Calculated properties

bare TiN(100), reaction [C5H7O2]* + Ru(chd)(CO)3 → [C5H7O2]Ru(chd)(CO)2* + CO (Ru(chd)(CO)3 = tricarbonyl(1,3-cyclohexadiene)ruthenium) at a full inhibitor layer of acetylacetone (enol) (bound by Hacac → C5H7O2* + ½ H2; 3.4 per nm²), less one molecule per cell,, 1.78 nm² cell, gas at 10 Pa | transition-state theory on rev-vdW-DF2//r2SCAN+rVV10 (remark: not checked against measurements; from a constrained structure, not a true saddle; its electronic state is in doubt; with estimated vibrations) | log10 of the surface reaction rate constant relative to the adsorbed state, k in s⁻¹, T = 250 °C -11.8
clean tungsten (110) surface, reaction Mo(NtBu)2(NMe2)2 → Mo(NtBu)(NMe2)2* + NtBu* (Mo(NtBu)2(NMe2)2 = bis(tert-butylimido)bis(dimethylamido)molybdenum) at a full inhibitor layer of 3-hexyne (bound by hexyne → C6H9* + ½ H2; 3.4 per nm²), less one molecule per cell,, 1.48 nm² cell, gas at 10 Pa | transition-state theory on optB88-vdW//r2SCAN+rVV10 (remark: not checked against measurements; from a constrained structure, not a true saddle; with estimated vibrations) | log10 of the surface reaction rate constant relative to the adsorbed state, k in s⁻¹, T = 250 °C -37.3
a-SiO$_{2}$ with chemisorbed Ru(CO)$_{3}$(tmm·H) (OH: 4.1 nm⁻², bound through O, formed from Ru(tmm)(CO)$_{3}$ + O-H*), reaction Ru(CO)3(tmm·H)* + H2 → RuH(CO)3(tmm·H)* + H* (with that H on an atom that held the fragment), 1.45 nm² cell, gas at 10 Pa | transition-state theory on optB88-vdW//r2SCAN+rVV10 (remark: not checked against measurements; one patch of a glass that a learned potential made; the slab has a lower form; with estimated vibrations) | log10 of the surface reaction rate constant relative to the adsorbed state, k in s⁻¹, T = 250 °C -1.4
amorphous Si$_{3}$N$_{4}$, surface groups: 4.3 NH$_{2}$/nm² + 4.3 NH/nm², reaction Mo(PhEt)2 → Mo(PhEt)* + PhEt (Mo(PhEt)2 = bis(ethylbenzene)molybdenum) at a full inhibitor layer of acetic acid (bound by AcOH + NH2* → C2H3O2* + NH3; 4.3 per nm²), less one molecule per cell,, 1.16 nm² cell, gas at 10 Pa | transition-state theory on optB88-vdW//r2SCAN+rVV10 (remark: not checked against measurements; from a constrained structure, not a true saddle; its edge-sharing tetrahedra may be unusually reactive; one patch of a glass that a learned potential made; the slab has a lower form; the true top may be higher; with estimated vibrations) | log10 of the surface reaction rate constant relative to the adsorbed state, k in s⁻¹, T = 250 °C -8.2
AlN(0001) with a mixed 3:1 NH$_{2}$:NH$_{3}$ termination, one group on every top Al atom, reaction N-H* + Ru(dmbd)(CO)3 → N-Ru(CO)3(dmbd·H)* (Ru(dmbd)(CO)3 = tricarbonyl(2,3-dimethylbutadiene)ruthenium), 1.00 nm² cell, gas at 10 Pa | transition-state theory on optB88-vdW//r2SCAN+rVV10 (remark: r2SCAN+rVV10 missed its lab check on sticking probabilities; the polar slab has an unscreened field; with estimated vibrations) | log10 of the surface reaction rate constant relative to the adsorbed state, k in s⁻¹, T = 250 °C -9.8
Si(100)-(2×1):H with one H per dimer atom, reaction HfCp(OMe)3 → Hf(C5H5)(OMe)2* + OMe* (opening one of the surface's Si-Si bonds; HfCp(OMe)3 = (cyclopentadienyl)trimethoxohafnium), 1.18 nm² cell, gas at 10 Pa | transition-state theory on ωB97M-V//r2SCAN+rVV10 (remark: r2SCAN+rVV10 missed its lab check on sticking probabilities; a lower path may exist; with estimated vibrations) | log10 of the surface reaction rate constant relative to the adsorbed state, k in s⁻¹, T = 250 °C -8.0
amorphous WO3 with 4.1 OH per nm² (a model of tungsten's native oxide), reaction [C2H3O2]* + Hf(NMe2)4 → NMe2* + [C2H3O2]Hf(NMe2)3 (Hf(NMe2)4 = tetrakis(dimethylamido)hafnium) at a full inhibitor layer of acetic acid (bound by AcOH + OH* → C2H3O2* + H2O; 3.4 per nm²), 1.46 nm² cell, gas at 10 Pa | transition-state theory on HSE06-D3(BJ)//r2SCAN+rVV10 (remark: not checked against measurements; from a constrained structure, not a true saddle; its electronic state is in doubt; may be too low, as electrons probably enter the slab's coarsely sampled conduction band; one patch of a glass that a learned potential made; with estimated vibrations) | log10 of the surface reaction rate constant relative to the adsorbed state, k in s⁻¹, T = 250 °C -3.3
amorphous HfO$_{2}$ with 6.7 OH/nm², reaction O-H* + Hf(MeCp)2Me(OMe) → O-Hf(MeCp)2(OMe)* + CH4 (Hf(MeCp)2Me(OMe) = methoxo(methyl)bis(methylcyclopentadienyl)hafnium) at a full inhibitor layer of butanethiol (bound by BuSH + OH* → C4H9S* + H2O; 3.3 per nm²), 1.19 nm² cell, gas at 10 Pa | transition-state theory on rev-vdW-DF2//r2SCAN+rVV10 (remark: not checked against measurements; a surface atom is drawn up, over an unknown barrier; an unconfirmed saddle; one patch of a glass that a learned potential made; with estimated vibrations) | log10 of the surface reaction rate constant relative to the adsorbed state, k in s⁻¹, T = 250 °C -15.2
clean ruthenium (0001) surface, reaction Hf(NMe2)4 → C8H23HfN4* + H* (by C-H scission; Hf(NMe2)4 = tetrakis(dimethylamido)hafnium) at a full inhibitor layer of hexamethyldisilazane (bound by SiMe3(NHSiMe3) → Si2C6H18N* + ½ H2; 1.9 per nm²), 1.57 nm² cell, gas at 10 Pa | transition-state theory on optB88-vdW//r2SCAN+rVV10 (remark: not checked against measurements; other bonds change too; with estimated vibrations) | log10 of the surface reaction rate constant relative to the adsorbed state, k in s⁻¹, T = 250 °C 1.5
bare Co(0001), reaction Ru(EtCp)2 → Ru(EtCp)* + EtCp* (Ru(EtCp)2 = bis(ethylcyclopentadienyl)ruthenium) at a full inhibitor layer of aniline (bound by aniline → C6H6N* + ½ H2; 2.0 per nm²), 1.47 nm² cell, gas at 10 Pa | transition-state theory on rev-vdW-DF2//r2SCAN+rVV10 (remark: not checked against measurements; from a constrained structure, not a true saddle; the inhibitors move aside, over an unknown barrier; with estimated vibrations) | log10 of the surface reaction rate constant relative to the adsorbed state, k in s⁻¹, T = 250 °C -6.4
amorphous TiO$_{2}$ with 4.1 OH/nm², reaction O-[C5H13O2Si]* + HfCl4 → O-HfCl3* + [C5H13O2Si]Cl* at a full inhibitor layer of trimethoxy(propyl)silane (bound by Si(nPr)(OMe)3 + H* → SiC5H13O2* + CH4O; 2.0 per nm²), less one molecule per cell,, 1.46 nm² cell, gas at 10 Pa | transition-state theory on HSE06-D3(BJ)//r2SCAN+rVV10 (remark: not checked against measurements; one patch of a glass that a learned potential made; with estimated vibrations) | log10 of the surface reaction rate constant relative to the adsorbed state, k in s⁻¹, T = 250 °C -1.5
Cu$_{2}$O(100) with 5.6 bridging OH per 100 Å² (model for the native oxide on copper), reaction SiMe2(NMe2)2 → SiMe2(NMe2)* + NMe2* (with further changes of bonds; SiMe2(NMe2)2 = bis(dimethylamino)dimethylsilane), 1.43 nm² cell, gas at 10 Pa | transition-state theory on optB88-vdW//r2SCAN+rVV10 (remark: r2SCAN+rVV10 missed its lab check on sticking probabilities; the saddle covers only part of the step; with estimated vibrations) | log10 of the surface reaction rate constant relative to the adsorbed state, k in s⁻¹, T = 250 °C -3.5
amorphous Al$_{2}$O$_{3}$ with 7.2 OH/nm², reaction O-[C3H9Si]* + GaCl3 → O-GaCl2* + [C3H9Si]Cl at a full inhibitor layer of (dimethylamino)trimethylsilane (bound by SiMe3(NMe2) + H* → SiC3H9* + C2H7N; 2.7 per nm²), less one molecule per cell,, 1.11 nm² cell, gas at 10 Pa | transition-state theory on HSE06-D3(BJ)//r2SCAN+rVV10 (remark: not checked against measurements; one patch of a glass that a learned potential made; the slab has a lower form; with estimated vibrations) | log10 of the surface reaction rate constant relative to the adsorbed state, k in s⁻¹, T = 250 °C -7.3
hydroxylated m-ZrO$_{2}$($\bar{1}$11) slab carrying 4.5 bridging OH per nm², reaction O-H* + MoO2Cl2 → O-MoO2Cl* + HCl at a full inhibitor layer of (dimethylamino)trimethylsilane (bound by SiMe3(NMe2) + H* → SiC3H9* + C2H7N; 3.0 per nm²), less one molecule per cell,, 1.33 nm² cell, gas at 10 Pa | transition-state theory on rev-vdW-DF2//r2SCAN+rVV10 (remark: not checked against measurements; from a constrained structure, not a true saddle; the products lie above the transition state; with estimated vibrations) | log10 of the surface reaction rate constant relative to the adsorbed state, k in s⁻¹, T = 400 °C 12.6 | log10 of the reactive sticking coefficient at 400 °C 0.0
bare Mo(110), reaction [CH3O3S]* + MoO2Cl2 → Cl* + [CH3O3S]MoO2Cl* at a full inhibitor layer of methanesulfonic acid (bound by MeSO3H → CH3SO3* + ½ H2; 5.9 per nm²), 1.54 nm² cell, gas at 10 Pa | transition-state theory on rev-vdW-DF2//r2SCAN+rVV10 (remark: not checked against measurements; the top may be a constrained point on the way into the layer; with estimated vibrations) | log10 of the surface reaction rate constant relative to the adsorbed state, k in s⁻¹, T = 400 °C -1.8
bare Rh(111), reaction aniline → C6H6N* + H* (by C-H scission), 0.99 nm² cell, gas at 10 Pa | transition-state theory on optB88-vdW//r2SCAN+rVV10 (remark: r2SCAN+rVV10 missed its lab check on sticking probabilities; its electronic state is in doubt; r2SCAN+rVV10's magnetism here may be an artefact; with estimated vibrations) | log10 of the surface reaction rate constant relative to the adsorbed state, k in s⁻¹, T = 250 °C 2.6
bare C54 TiSi$_{2}$(001) surface, reaction Hf(NMe2)4 → Hf(NMe2)3* + NMe2* (Hf(NMe2)4 = tetrakis(dimethylamido)hafnium) at a full inhibitor layer of bis(dimethylamino)dimethylsilane (bound by SiMe2(NMe2)2 → SiC4H12N* + C2H6N*; 1.3 per nm²), 1.57 nm² cell, gas at 10 Pa | transition-state theory on optB88-vdW//r2SCAN+rVV10 (remark: not checked against measurements; the inhibitors move aside, over an unknown barrier; the slab has a lower form; with estimated vibrations) | log10 of the surface reaction rate constant relative to the adsorbed state, k in s⁻¹, T = 250 °C -23.3